With DFT (r2SCAN), we obtain for Y₂AgGa₃ [Fmmm, orthorhombic] an interband imaginary permittivity ε″ at 0.5 eV of 58, an interband imaginary permittivity ε″ at 0.75 eV of 22, an interband imaginary permittivity ε″ at 1 eV of 21, an interband imaginary permittivity ε″ at 1.25 eV of 18, an interband imaginary permittivity ε″ at 1.5 eV of 20 and an interband imaginary permittivity ε″ at 2 eV of 13.
With DFT (r2SCAN), we obtain for FeAuAl₂ [P4/mmm, tetragonal] a ρ × λ (worst axis) of 23.7 ×10⁻¹⁶ Ω m².
With r²SCAN+U, we obtain for Zn2Cr2O7 [C2/c] a ratio of bulk to shear moduli (K/G) of 1.88, a vl of 4.82 km/s, a transverse acoustic velocity of 2.69 km/s, a Debye sound velocity vD of 3.00 km/s, a θD of 383 K and a minimum lattice thermal conductivity κ_min of 1.0 W m-1 K-1.
With r²SCAN+rVV10, we obtain for Sc₂SbTe [R3m, rhombohedral] an interband imaginary permittivity ε″ at 0.5 eV of 0.54, an interband imaginary permittivity ε″ at 0.75 eV of 8.9, an interband imaginary permittivity ε″ at 1 eV of 20, an interband imaginary permittivity ε″ at 1.25 eV of 12, an interband imaginary permittivity ε″ at 1.5 eV of 9.2 and an interband imaginary permittivity ε″ at 2 eV of 11.